Computed values

Nb4RhIr3 (Pmmm) by r²SCAN -> enthalpy of formation -0.6 eV per atom
SrTaGe3 (P63/mmc) by r²SCAN -> optical dielectric constant (real part, 633 nm) 4.5, imaginary relative permittivity (2nk) at 633 nm 22